Calculated properties

We ran DFT (r2SCAN) on wurtzite-stannite Cu$_{2}$MgSe$_{4}$Si (-2.4% uniaxial strain along [010]) and found that its lowest optical phonon at the zone centre (negative if imaginary) is 45.45 cm⁻¹, its mean electronic relative permittivity is 7.059 and its long-wavelength refractive index (mean over directions) is 2.657.

When hexagonal SeZn is calculated with DFT-PBEsol, the lowest optical phonon at the zone centre (negative if imaginary) is 55.36 cm⁻¹.

When ordered Zr$_{0.25}$Ti$_{0.25}$Hf$_{0.5}$O$_{2}$ in Immm is calculated with DFT-PBEsol (remark: without LO-TO splitting), the top optical phonon is 788 cm⁻¹.

We ran hybrid DFT (HSE06) on ordered AlP$_{0.5}$Sb$_{0.5}$ in Cm and found that its volume is 24.5 Å³ per atom.

When F$_{6}$InLa in Fm-3m (+2% biaxial strain in the (001) plane, other dimensions held) is calculated with PET-MAD-S 1.6 (machine-learned potential) (remark: without LO-TO splitting), the top optical phonon is 569 cm⁻¹.

When CNTaV in P31m is calculated with DFT (r2SCAN), the energy of formation is -0.73 eV per atom.

When Au5Al in P-62m is calculated with DFT-PBEsol, the bulk modulus is 166 GPa.

We ran DFT (LDA) on ordered CuInS$_{0.5}$TeSe$_{0.5}$ in P1 and found that its energy of formation is -0.35 eV per atom.

When CaKRbH4 in I4mm ([001], [100] shear strain component = +1.8%) is calculated with revTPSS, the energy relative to the unstrained cell is 0.209 meV/atom and the shear stress is 0.195 GPa.

We ran BEEF-vdW on AgCsKSb in P2$_{1}$/m (remark: without LO-TO splitting) and found that its top optical phonon is 170 cm⁻¹.

When Au2In2S3Se in C2 is calculated with PET-MAD-S 1.6 (machine-learned potential), the shear modulus (Hill average) is 12.43 GPa, the Young's modulus (Hill average) is 31.72 GPa, the Poisson's ratio (Hill average) is 0.276, the longitudinal speed of sound in a polycrystal is 2.467 km/s, the transverse speed of sound in a polycrystal is 1.373 km/s and the elastic Debye temperature is 155.4 K.

When Lu$_{2}$O$_{7}$ScTa in Cmcm is calculated with DFT-PBEsol, the energy of formation is -3.34 eV per atom.